Simulation summary

crystal & symmetry & method & remark & alloy formation enthalpy from the C2/m parent compounds Au₃In₂Sb₂ and Ag₃In₂Sb₂ [meV per atom] \\
\hline
Ag2AuIn2Sb2 & P-1 & vdW-DF-C09 & doubtful: it includes the strain energy of another functional's geometry & 1.447 \\
AgAu₅In₄Sb₄ & P1̄ & vdW-DF-C09 & doubtful: it includes the strain energy of another functional's geometry & 1.827 \\